We ran r2SCAN on a nitrogen-on-oxygen substitution in ordered Hf$_{0.5}$Zr$_{0.5}$O$_2$ (space group Pc, monoclinic) (polar orthorhombic phase, Hf and Zr in alternate (001) planes, charge +2, at a 3-fold site of O, C1 symmetry, local vibrational mode: the only one, mainly a stretch of O-N) (remark: its lab check passed, but had no case like this) and found that its harmonic ¹⁴N → ¹⁵N isotope shift for the defect N atom is -17.2 1/cm and its change in harmonic vibrational frequency on ¹⁸O labelling of one ¹⁶O lying 1.40 Å from the N of the defect is -24.5 1/cm.